Simulation summary

| Crystal | Symmetry | System | Method | Near-Fermi-level density of states (DOS, window half-width ≈ 0.2 eV) [states/eV per atom] |
|---|---|---|---|---|
| PdSbTe | P213 | (001) surface, 13.3 Å film | DFT-r2SCAN | 0.408 |